Simulation summary

We ran r²SCAN on oxygen interstitial (O_i) in amorphous In-Ga oxide with In:Ga = 1:2 (peroxide-type site, coordination in charge state 0: O_a (Ga 1.93 Å, In 2.58 Å), O_b (In 2.09 Å, In 2.22 Å)) (remark: a learned potential made the glass; not checked against measurements, and a related check on crystals missed; the RPA puts such levels lower in energy; one site in one model) and found that its (2-/0) defect level below the bottom of the conduction band is 0.87 eV. When O interstitial in amorphous In-Ga-Zn-O (In:Ga:Zn = 1:4:1) (at a site where it rests at charge 0 as a peroxide ion, with O bonded to Ga at 2.03 Å, Ga at 2.10 Å, and O bonded to Zn at 2.03 Å, In at 2.17 Å, In at 2.25 Å) is calculated with HISS (remark: a learned potential made the glass; not checked against measurements, and a related check on crystals missed; a single hole may be bound too weakly; one site in one model), the (1-/0) defect level below the bottom of the conduction band is 1.57 eV, the (2-/1-) defect level below the bottom of the conduction band is 2.31 eV, the acceptor ionization energy (1-/0) is 2.37 eV and the (2-/1-) defect level above the top of the valence band is 1.63 eV. When the F_O defect in amorphous InGaZnO4 with a low mass density of 5.24 g cm⁻³ (on a host O site, original nearest neighbours Ga (1.81 Å), Ga (1.85 Å) and Zn (2.01 Å)) is calculated with HSE06 (relaxed in HSE06) (remark: a learned potential made the glass; not checked against measurements; one site in one model; may include the glass's own relaxation; the ion has left its site, so it's more like an interstitial near a neutral vacancy), the (1-/1+) defect level below the bottom of the conduction band is -0.53 eV. When oxygen interstitial (O_i) in amorphous In-Zn oxide with In:Zn = 1:1 (peroxide site, distances for charge 0: r(In–O_a) = 2.16, 2.16 Å, r(Zn–O_b) = 2.01 Å, r(In–O_b) = 2.23 Å) is calculated with r²SCAN (remark: a learned potential made the glass; not checked against measurements, and a related check on crystals missed; a single hole may be bound too weakly; one site in one model), the (1-/0) defect level below the bottom of the conduction band is 0.24 eV, the (2-/1-) defect level below the bottom of the conduction band is 0.54 eV, the acceptor ionization energy (1-/0) is 0.76 eV and the (2-/1-) defect level above the top of the valence band is 0.46 eV. When an interstitial O2 molecule in a-InZnO with In:Zn = 1:2 (at a site beside a void where it rests at charge 0 as a triplet O2 molecule, with O bonded to Zn at 2.17 Å, Zn at 2.43 Å, and O bonded to no metal) is calculated with r²SCAN (remark: a learned potential made the glass; not checked against measurements, and a related check on crystals missed; one site in one model; in a larger cell the conduction band may take its electrons), the (2-/0) defect level below the bottom of the conduction band is 0.25 eV and the (2-/1-) defect level below the bottom of the conduction band is -0.12 eV. We ran DD-PBE0 on O interstitial in amorphous In-Ga-Zn-O (In:Ga:Zn = 1:3:6) (at a site where it rests at charge 0 as a peroxide ion, with O bonded to Zn at 2.04 Å, In at 2.27 Å, Zn at 2.34 Å, and O bonded to Zn at 1.99 Å, Zn at 2.12 Å) (remark: a learned potential made the glass; not checked against measurements, and a related check on crystals missed; a single hole may be bound too weakly; one site in one model) and found that its (1-/0) defect level below the bottom of the conduction band is 1.31 eV, its (2-/1-) defect level below the bottom of the conduction band is 1.74 eV, its acceptor ionization energy (1-/0) is 2.29 eV and its (2-/1-) defect level above the top of the valence band is 1.86 eV. We ran DD-PBE0 on O interstitial in amorphous In-Ga-Zn-O (In:Ga:Zn = 10:1:1) (peroxide site, distances for charge 0: r(In–O_a) = 2.09, 2.24 Å, r(Zn–O_b) = 2.06 Å, r(In–O_b) = 2.14 Å) (remark: a learned potential made the glass; not checked against measurements, and a related check on crystals missed; one site in one model) and found that its (2-/0) defect level below the bottom of the conduction band is 1.06 eV and its (2-/0) defect level above the top of the valence band is 1.79 eV. When O interstitial in amorphous In-Ga-Zn-O (In:Ga:Zn = 3:2:1) (site where the 0 charge state forms a peroxide anion, each O coordinated to two In, at 2.12 and 2.18 Å for one O and 2.19 and 2.25 Å for the other) is calculated with DD-PBE0 (remark: a learned potential made the glass; not checked against measurements, and a related check on crystals missed; one site in one model), the (2-/0) defect level below the bottom of the conduction band is 0.97 eV and the (2-/0) defect level above the top of the valence band is 2.28 eV. When O at an interstitial site in a-In2O3 (peroxide dumbbell when relaxed at charge 0, O–In bonds of 2.16/2.22 Å at one end and 2.11/2.33/2.53 Å at the other) is calculated with DD-PBE0 (remark: a learned potential made the glass; not checked against measurements, and a related check on crystals missed; a single hole may be bound too weakly; one site in one model), the (1-/0) defect level below the bottom of the conduction band is 0.21 eV, the (2-/1-) defect level below the bottom of the conduction band is 0.93 eV, the acceptor ionization energy (1-/0) is 2.45 eV and the (2-/1-) defect level above the top of the valence band is 1.73 eV. We ran r2SCAN+rVV10 on Sn adatom on a freestanding h-BN monolayer (remark: the conduction band edge is a weakly bound state; such values missed their lab check) and found that its (1+/2+) defect level below the bottom of the conduction band is 6.96 eV, its donor ionization energy (0/1+) is 4.44 eV and its (1-/0) defect level below the bottom of the conduction band is 0.89 eV. When substitutional N at the O site in a-InGaZnO with In:Ga:Zn = 1:1:2 (where the host O atom was bonded to Zn at 1.93, 2.01 and 2.11 Å and to In at 2.08 Å) is calculated with HSE06 (relaxed in HSE06) (remark: a learned potential made the glass; not checked against measurements, and a related check on crystals missed; the RPA puts such levels lower in energy; one site in one model), the (1-/1+) defect level below the bottom of the conduction band is 0.70 eV. When F on O's site in amorphous In-Ga-Zn oxide (In:Ga:Zn = 4:2:3) (at an O site originally bonded to Zn at 2.08 Å, In at 2.11 Å, In at 2.18 Å, In at 2.21 Å) is calculated with r²SCAN (remark: a learned potential made the glass; not checked against measurements; one site in one model; in a larger cell the conduction band may take its electrons), the (1-/1+) defect level below the bottom of the conduction band is -1.09 eV.